First-principles data

Calculations on CoLa$_2$MgC in P4/mmm, tetragonal with DFT-PBEsol yield an elastic stiffness constant C$_{33}$ of 244.5 GPa, an elastic stiffness constant C$_{44}$ of 39.18 GPa, a ν$_{VRH}$ of 0.325, a polycrystalline longitudinal sound velocity of 4.586 km s⁻¹, an aggregate shear-wave velocity V$_S$ of 2.338 km s⁻¹ and a Debye temperature derived from elastic moduli of 282.2 K.
Calculations on Pb2AlTaO6 in P4/mmm (P4/mmm order with 33% unlike pairs) with DD-r2SCANH yield a theoretical electronic band gap of 2.9 eV.